Computed values

crystal  case  method  remark  ⁶⁷Zn quadrupole coupling constant (C_Q) [MHz]
non-crystalline InGaZnO<sub>4</sub> formed by cooling at 270 kelvin per picosecond  Zn atom (bonded to 4 O; to 5 O without the defect; 2.82 Å from the defect) at interstitial H (charge -1; as a hydroxyl; nearest metals Ga at 2.5 Å, Zn at 2.6 Å, Zn at 2.7 Å, In at 2.7 Å and Zn at 2.8 Å)  LAK on r2SCAN geometries  such values missed their lab check; a learned potential made the glass; it may ionize in a larger cell; metals trap two of the electrons, and in HSE06 such forms are almost never as stable as charge +1; includes a lasting rearrangement of the glass  -24.3